Simulation summary

Q: What does binary-encounter-Bethe (BEB) theory on Hartree-Fock orbitals with an ωB97M-V threshold give for gaseous GaCl(NH2) (name: amidochlorogallium) (remark: not checked against measurements)?
A: The total electron-impact ionization cross section at 10 eV is 0.131 Å², the total electron-impact ionization cross section at 12 eV is 0.414 Å², the total electron-impact ionization cross section at 15 eV is 1.54 Å², the total electron-impact ionization cross section at 20 eV is 3.51 Å², the total electron-impact ionization cross section at 30 eV is 6.09 Å² and the total electron-impact ionization cross section at 50 eV is 8.18 Å².

Task: estimate the r2SCAN+rVV10//rev-vdW-DF2 result for SiI2N(C(CH3)(NCH3))(CH3) adsorbed on Sc/Si-terminated ScSi(010) (axes c < a < b) (remark: the same calculation in rev-vdW-DF2 missed its lab check; the program warned about an electronic state; some starts fell apart, so it may be short-lived).
Answer: formation energy (against CH4(g), NH3(g), SiH4(g), HI(g) and H2(g)) 0.77 eV

Q: What does HSE06 + transition-state theory with r2SCAN prefactors give for vacant O site in amorphous In–Ga–Zn oxide (In:Ga:Zn = 2:3:1) (174-atom sample no. 8) (remark: a learned potential made the glass; not checked against measurements; corrected for the glass's own relaxation)?
A: The activation energy of the defect's diffusivity (charge +2, 100 to 400 °C) is 1.08 eV and the log10 of the diffusivity's Arrhenius prefactor in cm²/s (charge +2, 100 to 400 °C) is -2.1.

Q: What does r2SCAN give for iridium [Fm3̄m] (in hydrostatic tension) (remark: past the first instability in r2SCAN)?
A: The volume change (at 8% mean linear strain) is 26.0 %, the volume change (at 10% mean linear strain) is 33.1 %, the volume change (at 12% mean linear strain) is 40.5 %, the volume change (at 14% mean linear strain) is 48.2 %, the volume change (at 16% mean linear strain) is 56.1 % and the volume change (at 18% mean linear strain) is 64.3 %.

Task: estimate the HSE06 on r2SCAN geometries result for an O atom (bonded to 2 In and 1 Ga; 3.90 Å from the defect) at interstitial H (charge -1; as H on metal; nearest metals In at 1.8 Å, Ga at 1.9 Å, Zn at 3.3 Å, In at 3.4 Å and In at 3.4 Å) in amorphous In-Ga-Zn oxide (In:Ga:Zn = 2:2:1) (remark: such values missed their lab check; a learned potential made the glass; usually not the lowest form at this charge; includes a lasting rearrangement of the glass).
Answer: quadrupole coupling C_Q of ¹⁷O 3.58 MHz

Task: estimate the binary-encounter-Bethe (BEB) theory on Hartree-Fock orbitals with an ωB97M-V threshold result for gaseous MoMeF (name: fluoro(methyl)molybdenum) (remark: not checked against measurements; Hartree-Fock's electronic state may differ from DFT's).
Answer: electron-impact ionization rate coefficient (Maxwellian electrons, kT = 2 eV) 3.6e-16 m³/s, electron-impact ionization rate coefficient (Maxwellian electrons, kT = 3 eV) 2.4e-15 m³/s, electron-impact ionization rate coefficient (Maxwellian electrons, kT = 5 eV) 1.3e-14 m³/s and electron-impact ionization rate coefficient (Maxwellian electrons, kT = 10 eV) 6.4e-14 m³/s

Q: What does HSE06 on r2SCAN geometries give for an In atom (bonded to 5 O at 2.04 to 2.24 Å) in amorphous In-Ga-Zn oxide (In:Ga:Zn = 3:1:2) (defect-free, quenched sample 4) (remark: such values missed their lab check, which had only other elements; a learned potential made the glass)?
A: The quadrupole coupling C_Q of ¹¹⁵In is 350 MHz.

Task: estimate the r2SCAN result for interstitial F in amorphous InGaZnO4 (charge -1, as a fluoride ion, with F bonded to In at 2.21 Å, In at 2.32 Å) (remark: a learned potential made the glass).
Answer: highest harmonic wavenumber of the defect's atoms, with the host held 362 cm-1 and Bader charge of that F -0.81 e

Task: estimate the HSE06 result for a Cu-for-Si substitution (CuSi) in sinoite (disilicon dinitride oxide) (charge 0, spin 3/2, about C1 symmetry, nucleus: Si with 1 O at 1.62 Å and 3 N at 1.71 to 1.73 Å, 3.16 Å from the atom with the most spin).
Answer: net spin on the atom (in its Voronoi cell) 0.002 electrons, net s spin on the atom (in its PAW sphere) -0.002 electrons, net p spin on the atom (in its PAW sphere) -0.003 electrons and net d spin on the atom (in its PAW sphere) 0.004 electrons

Q: What does rev-vdW-DF2 give for the reaction H2O* + O* → 2 OH* on Al-terminated Al3Ti(110) (remark: this method missed its lab check)?
A: The activation barrier from the separately adsorbed reactants is 0.16 eV.

Task: estimate the DD-RSH-CAM result for Zn on Al's site in ScAl7N8 [Cm] (an ordered alloy, on the 2a site with 4 N neighbours at a mean 1.91 Å) (remark: a lower state may be missing; this method missed its lab check).
Answer: transition level above valence band (0/-1) 1.48 eV and transition level below conduction band (0/-1) 4.53 eV

Q: What does optB88-vdW//rev-vdW-DF2 give for the reaction HMe-amd* → Me-amd* + H* on Si-terminated CoSi2(111) (HMe-amd: N,N'-dimethylacetamidine, Me-amd: N,N'-dimethylacetamidinate) (remark: not checked against measurements)?
A: The reaction energy (each species adsorbed separately) is -0.31 eV.

Q: What does r2SCAN+rVV10 give for a free-standing rutile (P42/mnm) SnO₂(001) slab with 5 cation layers (bare) (remark: the same calculation in HSE06 missed its lab check; the k-mesh can miss a band edge)?
A: The ionisation energy (from the bulk band edge, mean of both faces) is 6.74 eV.

Q: What does PBEsol give for YNiSi [Pnma] (r2SCAN structure, axes b < a < c)?
A: The mean Fermi velocity is 3.62 ×10⁵ m/s.

Task: estimate the r2SCAN result for InAs (F-43m) with Cd on 1.56% of the In sites (2.8×10²⁰ cm⁻³) (periodic array of neutral dopants, at the undoped r2SCAN+rVV10 lattice, no spin-orbit coupling) (remark: the same calculation in HSE06 missed its lab check).
Answer: calculated change in the band gap (undoped host with as many holes in jellium) 0.005 eV, rise of the absorption edge (undoped host with as many holes in jellium) 0.252 eV, optical effective mass (undoped host with as many holes in jellium) 0.470 m_e and unscreened plasma energy (undoped host with as many holes in jellium) 0.903 eV

Q: What does ωB97M-V//ωB97X-D3(BJ) give for the gas-phase dissociative electron attachment e⁻ + Ru(CO)4(PMe3) → Ru(CO)4⁻ + PMe3 (remark: not checked against measurements)?
A: The thermochemical threshold energy at 0 K is 0.18 eV.

Q: What does PBEsol give for interstitial Li diffusion in wurtzite zinc(II) oxide (path: the lowest for long-range travel along one line, charge +1) (remark: a rival form or path lies close; not checked against measurements)?
A: The lowest principal value of the saddle's elastic dipole less the ground state's orientation average (positive if it expands the crystal) is -0.8 eV, the middle principal value of the saddle's elastic dipole less the ground state's orientation average (positive if it expands the crystal) is 2.0 eV and the highest principal value of the saddle's elastic dipole less the ground state's orientation average (positive if it expands the crystal) is 2.0 eV.

Task: estimate the HSE06 on r2SCAN geometries result for an In atom (with a share of the trapped electrons; neighbours O at 2.17, 2.21, 2.30, 2.34 and 2.39 Å; nearest metal Zn at 3.11 Å; 2.78 Å from the defect) at interstitial H (charge -1; as a hydroxyl; nearest metals Zn at 2.4 Å, In at 2.6 Å, In at 2.7 Å, In at 2.7 Å and In at 2.8 Å) in amorphous In-Ga-Zn oxide (In:Ga:Zn = 5:1:3) (remark: such values missed their lab check, which had only other elements; a learned potential made the glass; it may ionize in a larger cell; metals trap two of the electrons, and in HSE06 such forms are almost never as stable as charge +1).
Answer: quadrupole coupling C_Q of ¹¹⁵In -221 MHz and field-gradient asymmetry η 0.41

Task: estimate the ωB97M-V//r2SCAN+rVV10 result for the reaction HfCl4 → HfCl3* + Cl* on hydroxylated monoclinic HfO₂(1̄11) slab with a terminal OH density of 2.3 nm⁻² and a bridging OH density of 2.3 nm⁻² (1.31 nm² cell) (remark: r2SCAN+rVV10 missed its lab check on barriers; a higher saddle may lie on the way; other bonds change too).
Answer: activation barrier (from the adsorbed state) 0.32 eV and transition-state energy (relative to the separated reactants) -2.87 eV

Q: What does DD-PBE0 on r2SCAN+rVV10 geometries give for perovskite-type SrTiO₃ in which niobium replaces 1 of the titanium atoms and nitrogen replaces 1 of the oxygen atoms in 8 formula units (lowest arrangement found, stress-free, space group P1) (remark: not checked against measurements)?
A: The calculated band gap is 3.14 eV.

Task: estimate the optB88-vdW//rev-vdW-DF2 result for MoO₂Cl surface species on a Mo₃Si(110) slab with silicon termination (remark: the same calculation in rev-vdW-DF2 missed its lab check on binding energies).
Answer: harmonic free energy of adsorption at 10 Pa (200 °C) -2.77 eV, harmonic free energy of adsorption at 10 Pa (300 °C) -2.47 eV and harmonic free energy of adsorption at 10 Pa (400 °C) -2.18 eV

Q: What does r2SCAN+rVV10 give for the 180° DW on (112̄0) in wurtzite-type ZnS (the armchair inversion boundary, at -4% biaxial strain across the polar axis) (remark: not checked against measurements)?
A: The wall energy is 272.3 mJ/m², the barrier for the whole wall to move one step is 182.3 mJ/m², the field that removes the barrier for the whole wall to move at 0 K is 28 MV/cm and the change in polarization across the wall is 144.7 μC/cm².

Task: estimate the rev-vdW-DF2//r2SCAN+rVV10 result for the reaction OH* + ethanedithiol → C2H5S2* + H2O (ethanedithiol = 1,2-ethanedithiol) on a-SiO₂ (4.1 OH/nm²) (1.45 nm² cell) (remark: r2SCAN+rVV10 missed its lab check on barriers; one patch of a glass that a learned potential made; the slab has a lower form).
Answer: activation barrier (from the adsorbed state) 1.62 eV and transition-state energy (relative to the separated reactants) 0.73 eV

Q: What does ωB97M(2)//PBE0-D3(BJ) give for the gas-phase reaction GaMe2(CH2Ph) → GaMe2 + CH2Ph (remark: not checked against measurements)?
A: The bond dissociation enthalpy at 298 K is 273.1 kJ/mol.